Simulation summary

LAK on r2SCAN+rVV10 geometries predicts that WS₂ (2H polytype, P63/mmc) containing 7.7×10²⁰ Se atoms per cm³ on 2.08% of its S lattice sites (bulk layered material, ordered neutral dopants, lattice constants fixed at pristine r2SCAN+rVV10 values, SOC neglected) (remark: not checked against measurements) has a cell volume times rms matrix element of the dopant potential between conduction states separated by 0.66 Å⁻¹ and lying 0.00 eV from the band edge of 6 eV Å³.